Calculations on ZnSe2C2O6F6 [R-3] with rVV10 yield a mean atomic volume of 14.3 Å³ per atom.
With r2SCAN+rVV10, we obtain for Nb2Mn3Ge [#166] a mean atomic volume of 14.0 Å³ per atom.